Computed values

Formula  Space group  System  Functional  Remark  Result
C12H12Br2Cl2AuN2  P-1  +2.4% uniaxial strain along [100]  rVV10  -  volume per atom 12.3 Å³ per atom
AuCuIn₂Ni₂  P-6m2  -  PET-OMat-S (machine-learned potential)  -  lowest q = 0 optical phonon frequency ν_opt (minus sign if imaginary) -60.21 cm^-1
Al₂InNSb₂  Cm  fixed InGa₂NSb₂ cell  r2SCAN  -  electronic density of states near the Fermi level (within about 0.2 eV) 0.153 states/eV per atom
Co₃IrRu  R3m  -  PBEsol  doubtful  total magnetic moment per atom 0.75 μ_B/atom
Ni5Co2SiGe3  P3m1  -  r2SCAN  -  electronic density of states near the Fermi level (within about 0.4 eV) 0.640 states/eV per atom
Be₂Cd₃Te₅  Imm2  -  PBEsol  -  transverse sound velocity vt of the polycrystalline aggregate 1.887 km/s; Debye temperature from elastic wave velocities 205.1 K
Al₅Ni₄Ti  P4/mmm  -  WC  -  electronic density of states near the Fermi level (within about 0.2 eV) 0.501 states/eV per atom
CoMnSn  Cmcm  -  BEEF-vdW  doubtful: it includes the strain energy of another functional's geometry  ΔHf 0.02 eV per atom
CoSn₄  P4/nbm  (001) biaxial strain, ε = +1%  MS-PBEl  -  calculated band gap 0.00 eV
C₃H₃BrN₂S₃  P2₁/m  -  HSE06+D3(BJ)  -  calculated band gap 2.25 eV
NaPoRb  P4/nmm  -  PET-MAD-S 1.6 (machine-learned potential)  -  G_VRH 7.92 GPa; E_VRH 20.13 GPa; elastic stiffness c11 29.12 GPa; elastic stiffness c12 4.55 GPa; elastic stiffness c13 11.55 GPa; elastic stiffness c33 19.07 GPa
AlSr₃  P4/mmm  -  LDA  -  electronic density of states near the Fermi level (within about 0.2 eV) 0.946 states/eV per atom; ⟨vF⟩ 3.005 10⁵ m/s